Simulation summary

Formula & Symmetry & Case & Method & Remark & Result & expt. \\
\hline
S$_2$Sb$_5$Se$_5$ & C2/m & (100) face, film thickness 6.6 Å & HSEsol & - & workfunction 5.06 eV & - \\
In$_3$Sc$_2$Sr & P4/mmm & (101) face, film thickness 10.4 Å & MACE-MPA-0 (machine-learned potential) & - & γ$_{surf}$ 0.93 J/m² & - \\
AgIn$_2$SbTe$_2$ & Cmc2$_1$ & (010) face, film thickness 11.8 Å & r2SCAN+D4 & - & E$_{vac}$ − E$_{CBM}$ 3.97 eV & - \\
Co$_2$Fe$_5$ & R$\bar{3}$m & - & MACE-MPA-0 (machine-learned potential) & - & elastic stiffness constant C$_{44}$ 90.88 GPa; Poisson's ratio (Hill) 0.290; aggregate compressional wave velocity V$_P$ 6.646 km s⁻¹; aggregate shear-wave velocity V$_S$ 3.611 km s⁻¹; Θ$_D$ (elastic) 527.6 K & - \\
HfRhCuZn & F-43m & (110) surface, 4.4 Å film & PBEsol & - & D(E) averaged from about 0.2 eV below to about 0.2 eV above E$_F$ 0.860 states/eV per atom & - \\
AlCo$_2$Si & P4/mmm & - & SCAN+rVV10 & - & D(E) averaged from about 0.2 eV below to about 0.2 eV above E$_F$ 0.407 states/eV per atom; mean magnitude of the group velocity on the Fermi surface 4.094 10⁵ m/s & - \\
post-titanite CaGe$_2$O$_5$ & - & - & r2SCAN & doubtful & hole effective mass m$_h$* harmonically averaged over directions 3.664 mₑ & - \\
BeBr$_4$Cu$_2$ & I$\bar{4}$2m & - & PBEsol & - & elastic stiffness constant C$_{13}$ 26.91 GPa; elastic stiffness constant C$_{33}$ 45.21 GPa; elastic stiffness constant C$_{44}$ 20.95 GPa; Poisson's ratio (Hill) 0.302; aggregate compressional wave velocity V$_P$ 3.175 km s⁻¹; aggregate shear-wave velocity V$_S$ 1.690 km s⁻¹ & - \\
MgS$_2$Se$_4$Zn$_5$ & Cm & neutral zinc vacancy (site 3 of 5), supercell of 24 atoms & PBEsol & doubtful: the moment doesn't fit the electron count, so bands are partly filled on this k-mesh & net spin magnetization integrated over the cell 0.567 μ_B; largest on-site spin moment 0.109 μ_B & - \\
Ca$_3$GeN$_3$ & R$\bar{3}$ & - & RS-DDH & doubtful & calculated widest gap in the density of states around E$_F$ 1.492 eV & - \\
Al$_3$CoPd$_2$ & P4/mmm & (110) face, film thickness 8.2 Å & PBEsol & - & D(E) averaged from about 0.2 eV below to about 0.2 eV above E$_F$ 0.421 states/eV per atom; spin polarization near the Fermi level -15.79 %; largest on-site spin moment 0.507 μ_B & - \\
FePd3 & R-3m & - & HSE06 & - & calculated band gap 0.00 eV & FePd3 (Pm-3m): band gap = 0 eV (a metal, no gap) \\
AuF$_2$ & Cmce & copper-on-gold substitution, 1 out of 8 & r2SCAN & - & D(E) averaged from about 0.4 eV below to about 0.4 eV above E$_F$ 0.058 states/eV per atom; net spin magnetization integrated over the cell 0.000 μ_B; largest on-site spin moment 0.672 μ_B & - \\
A15 IrMo$_3$ & - & rhenium-on-iridium substitution, 1 out of 8 & r2SCAN & - & lattice constant a 4.976 angstrom; doped-site bond distance d$_{avg}$, averaged over the 12 nearest neighbours 2.774 angstrom; change in average atomic volume 0.167 % & - \\
CaGeO3 & R-3 & neutral Ca vacancy, 40-atom cell & r2SCAN & - & net spin magnetization integrated over the cell 2 μ_B; largest on-site spin moment 0.339 μ_B & - \\
MgCd3Se3Te & P3m1 & (11-20) surface, 4.4 Å film & HISS & - & ionization energy 6.73 eV & - \\